crystal; symmetry; functional; remark; E_f [eV atom⁻¹]
VWNi8; Pmmm; SevenNet-l3i5 (machine-learned potential); -; -0.10
Fe2CoNi3; P2/m; PBEsol; -; -0.04
In7GaN5Sb3; R3m; PET-MAD-S 1.6 (machine-learned potential); -; 0.07
Ta3Nb4Ir6; R-3m; PBEsol; -; -0.52
Ti₃MoCo₂Si₂Ge; Imm2; PBEsol; -; -0.76
Zn₂GeVP₄; I-4; SevenNet-0 (machine-learned potential); -; -0.19
Li₂MgCdBi₂; P-4m2; PBEsol+D3(BJ); -; -0.33
BaSrIn₂; R3m; LDA; -; -0.39
ZrFeRhTl; F-43m; WC; doubtful: it includes the strain energy of another functional's geometry; -0.18
WAlGe; I4mm; RPA@r²SCAN; -; -0.05
Nb3TeSe; Cmcm; r²SCAN+D3(BJ); -; -0.56
IrRe3; Pm-3m; r²SCAN; -; -0.11